Calculated properties

Formula & Space group & Theory & Heat of formation [eV/atom] \\
\hline
ordered PbS$_{1.5}$Se$_{0.25}$Te$_{0.25}$ & R3m & PBEsol & -0.1 \\
ordered In$_{1.5}$Ga$_{0.5}$Te$_3$ & R3 & r²SCAN+D3(BJ)-ATM & -0.3 \\